Calculated properties

| Formula | Case | Theory | Remark | X-ray absorption cross-section σ at O K-edge peak 1 of 3 [Mb] | O K-edge XAS peak cross-section (peak 2 of 3) [Mb] | σ$_{peak}$ (O K-edge XAS, peak 3 of 3) [Mb] |
|---|---|---|---|---|---|---|
| a-InGaZnO$_{4}$ model prepared by cooling at 270 K/ps | O atom (neighbours Zn at 1.84 Å (which has 3 O), Zn at 1.94 Å (5 O), In at 2.03 Å (6 O)), defect-free, melt-quenched sample 3, broadened by 1 eV, energy scale aligned to the experimental peak of ZnO | r²SCAN with a full core hole | not checked against measurements; a learned potential made the glass | 0.88 | 0.73 | 0.80 |